Computed values

O migration along a Σ3 [1-10](112) symmetric tilt boundary of bcc-Nb was studied in PBEsol (remark: the same calculation in r2SCAN missed its lab check), where its segregation energy from its most stable site in bulk Nb (negative if bound) equals -0.29 eV.